First-principles data

| Compound | System | Functional | Remark | C_Q (e²qQ/h) of ¹⁷O [MHz] | EFG asymmetry parameter η |
|---|---|---|---|---|---|
| amorphous InGaZnO4 with a low mass density of 5.24 g cm⁻³ | O atom (bonded to 1 Ga and 2 Zn; to 1 In, 1 Ga and 2 Zn without the defect; 3.16 Å from the defect) at an O vacancy (charge 0; the missing O was bonded to 1 In and 3 Zn; nearest metals Zn at 1.8 Å, In at 1.9 Å, Zn at 2.3 Å and Zn at 2.7 Å) | r2SCAN | such values missed their lab check; a learned potential made the glass | 3.89 | 0.24 |